At the DFT-PBEsol level, BaNi3 in R-3m (-3% biaxial strain in the (0001) plane) shows an electronic density of states near the Fermi level (within about 0.2 eV) of 0.868 states/eV per atom, a ⟨vF⟩ of 2.867 10⁵ m/s, a strain-induced change in total energy of 28.59 meV/atom and a mean in-plane stress σ∥ (positive = tensile) of -8.354 GPa.

At the optB88-vdW level, Hf4IrZn3 in Pmmm shows a calculated band gap of 0.0 eV.